Simulation summary

| Formula | Space group | Functional | Volume [A^3/atom] |
|---|---|---|---|
| Ga4Mg2Sm | Immm, no. 71 | r²SCAN | 20.8 |